First-principles data

We ran PBEsol+U on orthorhombic CaEuPdPtGe$_{6}$ in Amm2, #38 and found that its DOS within ~0.4 eV of E$_{F}$ is 0.328 states/eV per atom, its spin polarisation in the vicinity of the Fermi level is 1.88 % and its maximum spin magnetic moment on a single atom is 6.718 μ_B.

When tetragonal PtZn$_{2}$Au in P4/mmm, #123 is calculated with HSE06, the DOS within ~0.4 eV of E$_{F}$ is 0.230 states/eV per atom and the highest phonon frequency at q = 0 for the cell used in the calculation is 195.1 cm⁻¹.

We ran PBEsol on tetragonal ScTi$_{5}$W$_{2}$Zn$_{4}$ in I4/mmm, #139 and found that its DOS within ~0.4 eV of E$_{F}$ is 0.916 states/eV per atom, its spin polarisation in the vicinity of the Fermi level is -0.98 %, its Voigt–Reuss–Hill shear modulus is 57.67 GPa, its Young's modulus E in the Hill approximation is 150.7 GPa, its highest phonon frequency at q = 0 for the cell used in the calculation is 277.0 cm⁻¹ and its maximum spin magnetic moment on a single atom is 0.312 μ_B.

When monoclinic LiSeS$_{7}$ in Cm, #8 is calculated with LDA, the DOS within ~0.4 eV of E$_{F}$ is 0.222 states/eV per atom and the energy relative to the composition-weighted average of LiSe$_{8}$ and LiS$_{8}$ in their C2/m forms is 2.423 meV per atom.

We ran AM05 on monoclinic Sc$_{2}$AgP$_{2}$O in C2/m, #12 and found that its DOS within ~0.4 eV of E$_{F}$ is 0.115 states/eV per atom.

We ran r2SCAN on rhombohedral W$_{2}$NiAl$_{3}$ in R$\bar{3}$m, #166 and found that its DOS within ~0.4 eV of E$_{F}$ is 0.352 states/eV per atom.

We ran r2SCAN on Ta2W2S7Se in P3m1 and found that its DOS within ~0.4 eV of E$_{F}$ is 0.416 states/eV per atom.

When Sc2ZnCdSn2 in Amm2 is calculated with HSE06, the DOS within ~0.4 eV of E$_{F}$ is 0.348 states/eV per atom and the highest phonon frequency at q = 0 for the cell used in the calculation is 219.3 cm⁻¹.

When orthorhombic Ti$_{2}$NbAl$_{9}$ in Fmmm, #69 is calculated with PBEsol, the DOS within ~0.4 eV of E$_{F}$ is 0.360 states/eV per atom, the Voigt–Reuss–Hill shear modulus is 99.70 GPa, the Young's modulus E in the Hill approximation is 233.8 GPa, the ν$_{H}$ is 0.172, the polycrystalline longitudinal sound velocity is 8.114 km s⁻¹ and the speed of sound (shear waves, polycrystal) is 5.104 km s⁻¹.

We ran SOGGA on orthorhombic Ba$_{2}$MgCa in Imm2, #44 and found that its DOS within ~0.4 eV of E$_{F}$ is 1.062 states/eV per atom.

When monoclinic Pd$_{8}$SnGe in C2/m, #12 is calculated with optB86b-vdW, the DOS within ~0.4 eV of E$_{F}$ is 0.503 states/eV per atom.

We ran r2SCAN+SOC on TiZr3Nb2N6 in P-6m2 and found that its DOS within ~0.4 eV of E$_{F}$ is 0.383 states/eV per atom.

When B3N2Sb in P-4m2 is calculated with vdW-DF3-opt1, the DOS within ~0.4 eV of E$_{F}$ is 0.192 states/eV per atom.

We ran optB86b-vdW on orthorhombic V$_{2}$TiWS$_{8}$ in Pmm2, #25 and found that its DOS within ~0.4 eV of E$_{F}$ is 0.500 states/eV per atom, its spin polarisation in the vicinity of the Fermi level is 14.73 % and its maximum spin magnetic moment on a single atom is 0.759 μ_B.

When tetragonal ZrVC in I$\bar{4}$2d, #122 is calculated with HSE06, the DOS within ~0.4 eV of E$_{F}$ is 0.411 states/eV per atom.

When hexagonal Zr$_{6}$NiInGa in P$\bar{6}$, #174 is calculated with HSE06, the DOS within ~0.4 eV of E$_{F}$ is 0.851 states/eV per atom, the Voigt–Reuss–Hill shear modulus is 59.86 GPa, the Young's modulus E in the Hill approximation is 152.7 GPa, the highest phonon frequency at q = 0 for the cell used in the calculation is 218.7 cm⁻¹, the energy relative to the composition-weighted average of Zr$_{6}$NiIn$_{2}$ and Zr$_{6}$NiGa$_{2}$ in their P$\bar{6}$2m forms is -0.767 meV per atom and the ν$_{H}$ is 0.275.

When orthorhombic Co$_{4}$Al$_{2}$InGe in Pmmm, #47 is calculated with PBEsol, the DOS within ~0.4 eV of E$_{F}$ is 0.563 states/eV per atom, the spin polarisation in the vicinity of the Fermi level is 14.80 %, the Voigt–Reuss–Hill shear modulus is 85.13 GPa, the Young's modulus E in the Hill approximation is 220.4 GPa, the highest phonon frequency at q = 0 for the cell used in the calculation is 327.9 cm⁻¹ and the maximum spin magnetic moment on a single atom is 0.579 μ_B.

When rhombohedral Hf$_{2}$PdTe$_{6}$ in R$\bar{3}$, #148 is calculated with LDA, the DOS within ~0.4 eV of E$_{F}$ is 0.530 states/eV per atom.

When orthorhombic YCuAg$_{3}$Zn$_{2}$ in Fmm2, #42 is calculated with PBEsol, the DOS within ~0.4 eV of E$_{F}$ is 0.423 states/eV per atom, the Voigt–Reuss–Hill shear modulus is 28.42 GPa, the Young's modulus E in the Hill approximation is 78.22 GPa, the highest phonon frequency at q = 0 for the cell used in the calculation is 227.0 cm⁻¹, the energy relative to the composition-weighted average of YCu$_{4}$Zn$_{2}$ and YAg$_{4}$Zn$_{2}$ in their I4/mmm forms is 14.61 meV per atom and the ν$_{H}$ is 0.376.

We ran r2SCAN+D3(BJ) on monoclinic HfTe$_{2}$Se in P2$_{1}$/m, #11 and found that its DOS within ~0.4 eV of E$_{F}$ is 0.227 states/eV per atom, its highest phonon frequency at q = 0 for the cell used in the calculation is 206.5 cm⁻¹ and its energy relative to the composition-weighted average of HfSe$_{3}$ and HfTe$_{3}$ in their P21/m forms is 5.808 meV per atom.

We ran HSE06 on tetragonal CdMgSn in P4/nmm, #129 and found that its DOS within ~0.4 eV of E$_{F}$ is 0.325 states/eV per atom.

We ran rVV10 on tetragonal V$_{2}$S in P4/nmm, #129 and found that its DOS within ~0.4 eV of E$_{F}$ is 0.805 states/eV per atom.

When tetragonal KTiF$_{2}$BrCl in I4/mmm, #139 is calculated with BLYP, the DOS within ~0.4 eV of E$_{F}$ is 0.420 states/eV per atom, the spin polarisation in the vicinity of the Fermi level is 95.77 % and the maximum spin magnetic moment on a single atom is 0.949 μ_B.

When monoclinic Sr$_{2}$N$_{2}$H in C2/c, #15 is calculated with r2SCAN, the DOS within ~0.4 eV of E$_{F}$ is 0.386 states/eV per atom.